Q: What does r²SCAN give for Cr<sub>Hf</sub> in ordered Hf<sub>0.5</sub>Zr<sub>0.5</sub>O<sub>2</sub> (#4) (atomically ordered alloy)?
A: The Bader charge of the Cr atom in charge state +2 is 2.28 e, the Bader charge of the Cr atom in charge state +1 is 2.18 e, the Bader charge of the Cr atom in charge state 0 is 2.07 e, the Bader charge of the Cr atom in charge state -1 is 1.88 e and the Bader charge of the Cr atom in charge state -2 is 1.52 e.

Q: What does r²SCAN give for interstitial Cr in Pb2ZrTiO6 (R3m)?
A: The Bader charge of the Cr atom in charge state +6 is 1.95 e, the Bader charge of the Cr atom in charge state +5 is 1.89 e, the Bader charge of the Cr atom in charge state +4 is 1.81 e, the Bader charge of the Cr atom in charge state +3 is 1.60 e and the Bader charge of the Cr atom in charge state +2 is 1.38 e.